First-principles data

When HgCd2S2Se (P3m1) ((0001) plane strained biaxially by -1.6%) is calculated with Stillinger-Weber (force field), the strain energy Es is 5.151 meV/atom and the avg. in-plane stress (+ = tension) is -2.037 GPa.
When In2GaSb3 (Cc) ((010) in-plane biaxial strain of +1%, no out-of-plane cell relaxation) is calculated with PBE, the strain energy Es is 1.833 meV/atom and the avg. in-plane stress (+ = tension) is 0.886 GPa.
We ran GFN1-xTB (tight binding) on YIn4N5 (I4/m) ((001) in-plane biaxial strain of +1.5%, no out-of-plane cell relaxation) and found that its strain energy Es is 19.93 meV/atom and its avg. in-plane stress (+ = tension) is 26.40 GPa.
When a two-dimensional structure of InGaSe2 (uniaxial strain of +1.6% parallel to the shortest primitive vector) is calculated with PBEsol, the strain energy Es is 1.704 meV/atom and the uniaxial stress as force per unit width (positive for tension) is 0.858 N/m.
We ran PBE on RbBa4Sb3O (I4/mcm) (+2% biaxial strain in the (001) plane) and found that its strain energy Es is 4.114 meV/atom and its avg. in-plane stress (+ = tension) is 0.879 GPa.
We ran PET-MAD-S 1.6 (machine-learned potential) on CoNiSi4 (R-3m) ([0001] axis strained by -2.4%, remaining dimensions unchanged) and found that its strain energy Es is 7.304 meV/atom and its uniaxial stress (tension positive) is -7.952 GPa.
When YLuO3 (P3m1) ((0001) plane strained biaxially by -3%) is calculated with r2SCAN (remark: doubtful), the strain energy Es is 25.16 meV/atom.
We ran PET-MAD-S 1.6+D3(BJ) (machine-learned potential) on MoW3S8 (Imm2) ((010) plane strained biaxially by -3%) and found that its strain energy Es is 31.79 meV/atom and its avg. in-plane stress (+ = tension) is -9.666 GPa.
We ran PBEsol on a two-dimensional structure of Mo2SSe3 (εxx = +3%, other strain components zero, x ∥ shortest lattice vector) and found that its strain energy Es is 9.248 meV/atom and its uniaxial stress as force per unit width (positive for tension) is 3.299 N/m.
We ran PET-OMAD-S (machine-learned potential) on Mg3CdO4 (Pm-3m) (-1% biaxial strain in the (001) plane) and found that its strain energy Es is 1.915 meV/atom and its avg. in-plane stress (+ = tension) is -2.937 GPa.
We ran PET-OMat-S (machine-learned potential) on MgZnO2 (P-4m2) (-0.8% biaxial strain in the (110) plane) and found that its strain energy Es is 0.556 meV/atom and its avg. in-plane stress (+ = tension) is -0.922 GPa.
When SrPbZr2O6 (Pmm2) ((010) plane strained biaxially by +1.6%) is calculated with PBE, the strain energy Es is 4.644 meV/atom and the avg. in-plane stress (+ = tension) is 3.129 GPa.